Computed values

optB86b-vdW on r2SCAN geometries run on CuAl2 in #140, Ir in solid solution, rich conditions defined by equilibrium with the elemental solids or by vacancy formation energies falling to zero, other intermetallic or compound phases disregarded (remark: the same calculation in r2SCAN missed its lab check; this route is in doubt) finished: equilibrium activation energy Q for diffusion via Al vacancies in the Cu-rich limit, measured from its lowest-energy site = 2.93 eV, activation energy for Al-vacancy-mediated diffusion at equilibrium under Al-rich conditions, referenced to the most stable site = 3.89 eV
RPBE on r2SCAN geometries run on Al3Sc in #221, Li in solid solution, rich conditions defined by equilibrium with the elemental solids or by vacancy formation energies falling to zero, other intermetallic or compound phases disregarded (remark: the same calculation in r2SCAN missed its lab check) finished: activation energy for Al-vacancy-mediated diffusion at equilibrium under Al-rich conditions, referenced to the most stable site = 2.89 eV, equilibrium activation energy Q for diffusion via Al vacancies in the Sc-rich limit, measured from its lowest-energy site = 1.81 eV